Simulation summary

Q: What does HSE06 give for interstitial H near the interface of nitrided SiO2 on 4H-SiC(11-20) (5.5 Å into the amorphous SiO2 from interface 1, bonded to 1 O at charge +1, bonded to 1 Si at charge -1) (remark: one site in one model; its depth differs with its charge)?
A: The net magnetic moment (spin only) in charge state +1 is 0.00 μB, the d(H–O), shortest bond of the H atom, q = +1 is 0.973 angstrom and the IAO partial charge on H (charge state +1) is 0.46 e.

Q: What does HSE06 give for V_O + 2 H near the a-SiO2/a-InGaZnO4 interface (2.2 Å into the amorphous InGaZnO4 from interface 1) (remark: one site in one model; the passivant doesn't stay bonded at the defect)?
A: The net magnetic moment (spin only) in charge state +2 is 0.00 μB.

Q: What does HSE06 give for an O vacancy near the interface of amorphous HfO2 on amorphous In3GaZn2O8 (2.9 Å into the amorphous In3GaZn2O8 from interface 1, at a site bonded to 2 Ga + 2 In) (remark: one site in one model)?
A: The net magnetic moment (spin only) in charge state +2 is 0.00 μB and the shortest Ga-Ga distance across the vacancy in charge state +2 is 2.99 angstrom.

Q: What does HSE06 give for near-interface O interstitial in SiO2/Si(110) (0.3 Å into the Si from interface 1, bonded to 3 Si at charge +2, bonded to 2 Si at charge 0) (remark: one site in one model; its depth differs with its charge)?
A: The net magnetic moment (spin only) in charge state +1 is 1 μB, the d(O–Si), shortest bond of the O atom, q = +1 is 1.594 angstrom, the IAO partial charge on O (charge state +1) is -0.89 e and the largest atomic Hirshfeld spin population, on Si, charge state +1 is 0.56 μB.

Q: What does HSE06 give for V_O–N complex near the a-Al2O3/a-SiO2 interface (1.2 Å into the amorphous Al2O3 from interface 1) (remark: one site in one model)?
A: The net magnetic moment (spin only) in charge state +1 is 0.00 μB, the d(N–O), shortest bond of the N atom, q = +1 is 1.536 angstrom and the IAO partial charge on N (charge state +1) is -0.71 e.

Q: What does HSE06 give for V_N near the interface of coherently strained Al0.25Ga0.75N on GaN(0001) (1.6 Å into the GaN from interface 1, the Ga face, (0001), of GaN against Al0.25Ga0.75N, at a site bonded to 4 Ga) (remark: one site in one model)?
A: The net magnetic moment (spin only) in charge state 0 is 1 μB, the shortest Ga-Ga distance across the vacancy in charge state 0 is 2.94 angstrom and the largest atomic Hirshfeld spin population, on Ga, charge state 0 is 0.15 μB.

Q: What does HSE06 give for free-standing 2H-WSe2 monolayer with Hf at the W site (remark: the spin is unsure; such sites, shapes and spins missed their lab check)?
A: The net spin polarization N_↑ − N_↓ in the +1 charge state is 3 μB and the net spin polarization N_↑ − N_↓ in the 0 charge state is 2 μB.

Task: estimate the HSE06 result for V_O defect in the interface region of a-ZrO2 on a-Al2O3 (5.6 Å into the amorphous ZrO2 from interface 2, at a site bonded to 3 Zr) (remark: one site in one model).
Answer: net magnetic moment (spin only) in charge state +1 1 μB, shortest Zr-Zr distance across the vacancy in charge state +1 3.51 angstrom and largest atomic Hirshfeld spin population, on Zr, charge state +1 0.32 μB

Q: What does HSE06 give for an O vacancy near the interface of amorphous Al2O3 on amorphous InGaZn4O7 (2.1 Å into the amorphous Al2O3 from interface 2, at a site bonded to 3 Al) (remark: one site in one model)?
A: The net magnetic moment (spin only) in charge state 0 is 0.00 μB and the shortest Al-Al distance across the vacancy in charge state 0 is 2.56 angstrom.

Q: What does HSE06 give for interstitial Ti inside the layer in free-standing monolayer 2H-WS2 (remark: the same atoms are lower as another defect; such sites, shapes and spins missed their lab check)?
A: The net spin polarization N_↑ − N_↓ in the +1 charge state is 3 μB, the nearest-neighbor distance of the Ti atom (to S) in the +1 charge state is 2.26 angstrom, the Bader charge on Ti (q = +1) is 1.54 e, the net spin polarization N_↑ − N_↓ in the 0 charge state is 2 μB, the nearest-neighbor distance of the Ti atom (to S) in the 0 charge state is 2.26 angstrom and the Bader charge on Ti (q = 0) is 1.54 e.

Task: estimate the HSE06 result for an As dangling bond (backed by one As, one Ga and one In) with S in place of the As near the interface of Al2O3 on As-terminated In0.5Ga0.5As(001) (0.9 Å into the In0.5Ga0.5As from interface 1, the upper As-terminated (001) face of In0.5Ga0.5As against Al2O3) (remark: one site in one model).
Answer: net magnetic moment (spin only) in charge state 0 0.00 μB, d(S–As), shortest bond of the S atom, q = 0 2.386 angstrom and IAO partial charge on S (charge state 0) -0.27 e

Q: What does HSE06 give for hydrogen interstitial near the heterointerface of an amorphous HfO2 film on amorphous InGaZnO4 (5.6 Å into the amorphous HfO2 from interface 2, bonded to 1 O at charge +1, bonded to 2 Hf at charge -1) (remark: one site in one model)?
A: The net magnetic moment (spin only) in charge state +1 is 0.00 μB, the d(H–O), shortest bond of the H atom, q = +1 is 0.976 angstrom and the IAO partial charge on H (charge state +1) is 0.37 e.

Task: estimate the HSE06 result for hydrogen interstitial near the heterointerface of an amorphous HfO2 film on amorphous InGa3Zn2O8 (0.9 Å into the amorphous InGa3Zn2O8 from interface 2, bonded to 1 O at charge +1, bonded to 1 Hf + 2 Zn at charge -1) (remark: one site in one model).
Answer: net magnetic moment (spin only) in charge state -1 0.00 μB, d(H–Zn), shortest bond of the H atom, q = -1 1.747 angstrom and IAO partial charge on H (charge state -1) -0.53 e

Task: estimate the HSE06 result for an adjacent V_Mo–H_ad pair in a free-standing 2H-MoTe2 monolayer (remark: the same atoms are lower as another defect; may be a broken-symmetry spin state; such sites, shapes and spins missed their lab check).
Answer: net spin polarization N_↑ − N_↓ in the -2 charge state 1 μB

Task: estimate the r2SCAN+rVV10 result for lone tungsten atom on a free-standing one-layer 1T-SnS2 membrane with one missing S atom in the top face (where it lands from above).
Answer: total magnetic moment 2 μB

Q: What does HSE06 give for an O vacancy with 2 N in place of 2 O beside it near the interface of amorphous Al2O3 on amorphous In3GaZn2O8 (0.4 Å into the amorphous Al2O3 from interface 1) (remark: one site in one model; a broken-symmetry spin state)?
A: The net magnetic moment (spin only) in charge state +2 is 0.00 μB and the largest atomic Hirshfeld spin population, on N, charge state +2 is -0.79 μB.

Q: What does HSE06 give for V_O + 2 F near the a-Al2O3/a-InGaZnO4 interface (0.7 Å into the amorphous InGaZnO4 from interface 2) (remark: one site in one model)?
A: The net magnetic moment (spin only) in charge state 0 is 0.00 μB.

Q: What does r2SCAN+rVV10 give for one Br atom on free-standing monolayer h-BN with a divacancy (at the transition state for passing through) (remark: bonds of the sheet break open)?
A: The total spin magnetic moment is 1 μB.

Task: estimate the HSE06 result for Cl_Se in free-standing monolayer InSe (remark: such sites, shapes and spins missed their lab check).
Answer: net spin polarization N_↑ − N_↓ in the +1 charge state 0.0 μB, nearest-neighbor distance of the Cl atom (to In) in the +1 charge state 2.73 angstrom, Bader charge on Cl (q = +1) -0.67 e, net spin polarization N_↑ − N_↓ in the -1 charge state 0.0 μB, nearest-neighbor distance of the Cl atom (to In) in the -1 charge state 2.45 angstrom and Bader charge on Cl (q = -1) -0.67 e

Task: estimate the HSE06 result for an N vacancy near the interface of Si3N4 on the polar faces of GaN (5.3 Å into the amorphous Si3N4 from interface 2, the N face, (000-1), of GaN against Si3N4, at a site bonded to 3 Si) (remark: one site in one model).
Answer: net magnetic moment (spin only) in charge state -1 0.00 μB and shortest Si-Si distance across the vacancy in charge state -1 2.28 angstrom

Task: estimate the r2SCAN result for an extra In atom in hydrogenated amorphous silicon carbide (SiC:H) with 42% H (charge 0, mean over cells) (remark: the glass is a bond-switching model).
Answer: total magnetization at the starting point of the migration path 1 μB, nearest-neighbor distance of In in the initial state of migration 2.28 angstrom and E_strain(IS) of the amorphous host, migration 1.03 eV

Q: What does RPBE-D3(0) on r2SCAN+rVV10 geometries give for a single Se atom on free-standing nanoporous graphene (one hexagon of six C atoms removed, 6 pore-edge atoms substituted by N) (where it lands)?
A: The total spin magnetic moment is 0.88 μB.

Q: What does HSE06 give for the in-layer Si interstitial defect in free-standing ML 2H-MoS2 (remark: the same atoms are lower as another defect; the spin is unsure; such sites, shapes and spins missed their lab check)?
A: The net spin polarization N_↑ − N_↓ in the +1 charge state is 3 μB.

Q: What does HSE06 give for V_O defect in the interface region of a-Al2O3 on a-InGa3Zn2O8 (4.9 Å into the amorphous InGa3Zn2O8 from interface 1, at a site bonded to 1 Ga + 1 In + 1 Zn) (remark: one site in one model)?
A: The net magnetic moment (spin only) in charge state +2 is 0.00 μB and the shortest Zn-In distance across the vacancy in charge state +2 is 3.44 angstrom.

Task: estimate the HSE06 result for an adjacent V_Mo–H_ad pair in a free-standing 2H-MoSe2 monolayer (remark: such sites, shapes and spins missed their lab check).
Answer: net spin polarization N_↑ − N_↓ in the +1 charge state 2 μB, nearest-neighbor distance of the H atom (to Se) in the +1 charge state 1.48 angstrom, height of the H atom above the outermost atomic plane (q = +1) 1.20 angstrom, Bader charge on H (q = +1) -0.08 e, net spin polarization N_↑ − N_↓ in the 0 charge state 3 μB and nearest-neighbor distance of the H atom (to Se) in the 0 charge state 1.48 angstrom

Q: What does HSE06+D3(BJ) give for an O dangling bond with two Al back bonds close to the interface of amorphous Al2O3 on monolayer WSe2 (1.3 Å into the amorphous Al2O3 from interface 1) (remark: one site in one model)?
A: The net magnetic moment (spin only) in charge state -1 is 0.00 μB, the d(O–Al), shortest bond of the O atom, q = -1 is 1.709 angstrom and the IAO partial charge on O (charge state -1) is -0.96 e.

Task: estimate the HSE06 result for the nitrogen-decorated oxygen vacancy close to the a-Al2O3/bixbyite-In2O3(001) interface (1.2 Å into the amorphous Al2O3 from interface 1) (remark: one site in one model).
Answer: net magnetic moment (spin only) in charge state +2 1 μB, d(N–O), shortest bond of the N atom, q = +2 1.375 angstrom, IAO partial charge on N (charge state +2) -0.29 e and largest atomic Hirshfeld spin population, on N, charge state +2 0.70 μB

Task: estimate the HSE06 result for a near-interfacial V_O defect (neighbor substitution: 2 Hf → 2 Al) in the all-amorphous HfO2/In2O3 heterostructure (0.0 Å into the amorphous HfO2 from interface 1) (remark: one site in one model).
Answer: net magnetic moment (spin only) in charge state +1 1 μB and largest atomic Hirshfeld spin population, on O, charge state +1 0.54 μB

Q: What does r2SCAN+rVV10 give for a pristine freestanding hexagonal SiO2 bilayer with one O2 molecule on it (in its physisorption well)?
A: The total spin magnetic moment is 2 μB.

Task: estimate the HSE06 result for S-site I in free-standing 1T-SnS2 single layer (remark: such sites, shapes and spins missed their lab check).
Answer: net spin polarization N_↑ − N_↓ in the +1 charge state 0.0 μB, nearest-neighbor distance of the I atom (to Sn) in the +1 charge state 3.08 angstrom, Bader charge on I (q = +1) -0.40 e, net spin polarization N_↑ − N_↓ in the 0 charge state 1 μB, nearest-neighbor distance of the I atom (to Sn) in the 0 charge state 3.07 angstrom and Bader charge on I (q = 0) -0.41 e

Task: estimate the HSE06 result for a Si dangling bond (backed by three O) with added Cl near the interface of SiO2 on Si0.75Ge0.25(110) strained to Si (4.3 Å into the amorphous SiO2 from interface 2) (remark: one site in one model).
Answer: net magnetic moment (spin only) in charge state 0 0.00 μB, d(Cl–Si), shortest bond of the Cl atom, q = 0 2.005 angstrom and IAO partial charge on Cl (charge state 0) -0.27 e

Task: estimate the HSE06 result for Ga on Se's site in free-standing monolayer GaSe (remark: such sites, shapes and spins missed their lab check).
Answer: net spin polarization N_↑ − N_↓ in the +2 charge state 1 μB, net spin polarization N_↑ − N_↓ in the +1 charge state 2 μB, net spin polarization N_↑ − N_↓ in the 0 charge state 1 μB and net spin polarization N_↑ − N_↓ in the -1 charge state 0.0 μB